Simulation summary

* cubic MgO (Fm-3m), N_O-N_O complex, charge +4, C2v symmetry, atom: one of the defect's two N, with 1 N and 4 Mg as neighbours: r2SCAN meta-GGA largest principal self-force constant with all other atoms frozen 114.3 eV/Å², second-largest eigenvalue of the single-atom Hessian (all other atoms frozen) 13.2 eV/Å², on-site force constant along the softest direction (all other atoms fixed) 2.65 eV/Å²
* wurtzite AlN (P6_3mc), Si_Al-Li_Al complex, charge 0, C1 symmetry, atom: the defect's Si, with 4 N as neighbours: r2SCAN meta-GGA largest principal self-force constant with all other atoms frozen 37.4 eV/Å², second-largest eigenvalue of the single-atom Hessian (all other atoms frozen) 29.4 eV/Å², on-site force constant along the softest direction (all other atoms fixed) 28.1 eV/Å²
* tetragonal HfSiO4 (I4_1/amd), Si_Hf-P_Si complex, charge -1, C1 symmetry, atom: the defect's P, with 4 O as neighbours: r2SCAN meta-GGA largest principal self-force constant with all other atoms frozen 78.9 eV/Å², second-largest eigenvalue of the single-atom Hessian (all other atoms frozen) 60.1 eV/Å², on-site force constant along the softest direction (all other atoms fixed) 51.5 eV/Å²
* θ-Al2O3, Si_Al-Si_Al complex, charge -2, Cs symmetry, atom: the defect's Si with the shorter distance to its nearest O, with 3 O and 1 Si as neighbours: r2SCAN meta-GGA largest principal self-force constant with all other atoms frozen 40.1 eV/Å², second-largest eigenvalue of the single-atom Hessian (all other atoms frozen) 33.8 eV/Å², on-site force constant along the softest direction (all other atoms fixed) 33.1 eV/Å²
* 4H-SiC (P6_3mc), Ti_Si-Si_C complex, 4H polytype, charge +3, Cs symmetry, atom: the defect's Si, with 4 C, 1 Ti and 3 Si as neighbours: r2SCAN meta-GGA (remark: the ground state's spin is unsure) largest principal self-force constant with all other atoms frozen 33.5 eV/Å², second-largest eigenvalue of the single-atom Hessian (all other atoms frozen) 27.8 eV/Å², on-site force constant along the softest direction (all other atoms fixed) 23.6 eV/Å²